With r²SCAN, we obtain for Ti6WGa5 [No. 12] a DOS at the Fermi level (SOC included) of 0.74 per eV per atom.

Calculations on MgNi7Sb2 [No. 139] with r²SCAN yield a DOS at the Fermi level (SOC included) of 0.73 per eV per atom.

Calculations on ScHf5Co6 [No. 71] with r²SCAN yield a DOS at the Fermi level (SOC included) of 0.37 per eV per atom and an atomization energy per atom with SOC of 5.58 eV per atom.

With r²SCAN, we obtain for SbP2O6 [Cmcm] a DOS at the Fermi level (SOC included) of 0.05 per eV per atom.